{"formula": "gaseous Zn(GeH3)Cl", "case": "name: chloro(germyl)zinc", "xc": "binary-encounter-Bethe (BEB) theory on G0W0 levels//ωB97X-D3(BJ)", "remark": "this method missed its lab check", "maximum total electron-impact ionization cross section [Å²]": 11.2}